Calculated properties

[DFT-r2SCAN] Sr4Ga6O12(O2) (R3), (21-31) surface: surface energy = 1.09 J/m²
[r2SCAN+rVV10] CuRh4MnBa4 (P2/m), (001) facet: surface energy = 0.29 J/m²
[DFT-r2SCAN] NiMg4Cu4O9 (Imm2), (100) facet: surface energy = 1.92 J/m²
[DFT-r2SCAN] K2CuAs (Cmcm), (110) surface: surface energy = 0.38 J/m²
[DFT-r2SCAN] TiGe23N32 (R-3m), (01-12) facet: surface energy = 2.31 J/m²
[DFT-r2SCAN] WCs2O4 (Pnma), (010) facet: surface energy = 0.23 J/m²
[DFT-r2SCAN] SnMgNa2Si4O12 (P2/c), (100) facet: surface energy = 1.41 J/m²
[DFT-r2SCAN] Sn4AgPt3 (P-3m1), (10-13) facet: surface energy = 0.98 J/m²
[r2SCAN+rVV10] Sr2YGa2S6F (P-421m), (211) surface: surface energy = 0.59 J/m²
[DFT-r2SCAN] Cu4KSe3 (P4/mmm), (101) facet: surface energy = 0.29 J/m²
[DFT-r2SCAN] ReTa4N3 (Amm2), (001) facet: surface energy = 2.72 J/m²
[r2SCAN+rVV10] HgBaKS2F (Pmmn), (114) facet: surface energy = 0.34 J/m²
[DFT-r2SCAN] W5Sc2B7 (Cmcm), (151) facet: surface energy = 2.90 J/m²
[DFT-r2SCAN] W2Si (P4_2/mnm), (101) facet: surface energy = 2.28 J/m²
[r2SCAN+rVV10] ordered Ba0.5Sr0.5I2 (P2_12_12_1), (201) facet: surface energy = 0.31 J/m²
[DFT-r2SCAN] cubic NbBaO3, (310) facet: surface energy = 1.46 J/m²
[r2SCAN+rVV10] BiYK2Te4 (P2/m), (100) facet: surface energy = 0.49 J/m²
[DFT-r2SCAN] ordered BeSiSb0.5As1.5 (C2), (210) facet: surface energy = 0.95 J/m²
[DFT-PBEsol] Zr36SiO36 (Cm), (130) facet: surface energy = 1.61 J/m²
[DFT-r2SCAN] CdNi2O4 (I41/amd), (211) surface (remark: may be polar): surface energy = 1.16 J/m²
[DFT-r2SCAN] V2TiO7 (C2), (101) facet: surface energy = 0.78 J/m²
[DFT-r2SCAN] Ti2C (R-3m), (10-17) facet: surface energy = 2.16 J/m²
[r2SCAN+rVV10] Au4Ag2Pt3 (P-3m1), (01-12) facet: surface energy = 1.49 J/m²
[DFT-r2SCAN] Al4Zn2Au3Pd3 (P4/mmm), (101) facet: surface energy = 1.11 J/m²
[DFT-r2SCAN] Ni2TaAl (Fm-3m), (331) surface, no spin: surface energy = 2.34 J/m²
[DFT-r2SCAN] Pa3YN4 (P4/nmm), (001) facet: surface energy = 1.26 J/m²
[DFT-r2SCAN] perovskite SrIrO3 (Pnma), (001) surface: surface energy = 1.32 J/m²
[r2SCAN+rVV10] Al2Hg3Mg2Li2S9 (Cm), (110) facet: surface energy = 0.62 J/m²
[DFT-r2SCAN] Ni5Pa (P6/mmm), (0001) facet: surface energy = 2.25 J/m²
[DFT-r2SCAN] Th2Zn6Lu2O6S7 (P-4m2), (201) facet: surface energy = 0.80 J/m²
[DFT-r2SCAN] HgHf2 (P6_3/mmc), (10-13) facet: surface energy = 1.48 J/m²
[DFT-r2SCAN] WBi2O6 (P2_12_12_1), (101) facet: surface energy = 0.40 J/m²